First-principles data

- YTlS<sub>2</sub> in R-3m, neutral interstitial Cu atom (Cu<sub>i</sub>), 28-atom cell, from the pure elements: PET-MAD-S 1.6 (machine-learned potential) formation energy E<sub>f</sub> 1.05 eV